With LC-ωPBE-D3(BJ)/SMD//B3LYP-D4, we obtain for the aqueous Si(GeH3)(OH)2-GeH3 + HF reaction (Si–Ge cleavage, SiGe cluster model) (4 additional explicit H₂O, etchant at 1 mol L⁻¹, associative reaction path) (remark: this method missed its lab check; in ωB97M-V/SMD it lies below a neighboring minimum, so is no barrier from that side) a free energy of the third activated complex (H transfer) relative to the sum of the individual reactant free energies at 25 °C of 51.6 kJ mol⁻¹.
With ωB97M-V/C-PCM//B3LYP-D4, we obtain for the aqueous Ge(OGeH3)2(OH)-OGeH3 + HF reaction (Ge–O cleavage, GeO2 cluster model) (3 additional explicit H₂O, etchant at 1 mol L⁻¹, associative reaction path) (remark: this method missed its lab check) a ΔG(TS3, Ge–O cleavage) vs. separated reactants at 25 °C of 23.5 kJ mol⁻¹ and a ΔG(separated reactants → product complex) at 25 °C of 27.9 kJ mol⁻¹.
With LC-ωPBE-D3(BJ)/SMD//B3LYP-D4, we obtain for the aqueous cleavage of the Ge-O bond of Ge(GeH3)3-OH (a cluster model of germanium) by HF2⁻ (3 additional explicit H₂O, etchant at 1 mol L⁻¹, associative reaction path) (remark: this method missed its lab check; no saddle was found, so a constrained structure stands in for it) a ΔG(TS3, Ge–O cleavage) vs. separated reactants at 25 °C of 31.3 kJ mol⁻¹.
Calculations on the aqueous cleavage of the Si-N bond of Si(NHSiH3)(OH)2-NHSiH3 (a cluster model of silicon nitride) by water (helped by NH3) (3 further explicit waters, etchant at 1 mol/L, associative path) with r2SCAN-D4/SMD//B3LYP-D4 (remark: this method missed its lab check; in ωB97M-V/SMD it lies below a neighboring minimum, so is no barrier from that side) yield a ΔG(TS3, Si–N cleavage) vs. separated reactants at 25 °C of 27.9 kJ mol⁻¹.